{"formula": "LiNbO3-type MgTiO3", "sg": "R3c", "case": "+1% biaxial strain in the (10-10) plane", "experiment": "unstrained MgTiO3 (geikielite, R-3): band gap = 3.7 eV", "xc": "DD-r2SCANH", "calculated bandgap [eV]": 5.8}
{"formula": "ordered Mg0.4Cd0.6S", "sg": "R3m, No. 160", "case": "at 1 GPa", "xc": "GGA-PBEsol", "V/N [Å³/atom]": 23}
{"formula": "Ba2CN2BrI", "sg": "Cm, No. 8", "case": "at 3 GPa", "xc": "SOGGA", "remark": "without LO-TO splitting", "top zone-centre optical mode [cm^-1]": 2040}
{"formula": "HgCu2S2Te", "sg": "P3m1", "xc": "HSE", "calculated bandgap [eV]": 0.0}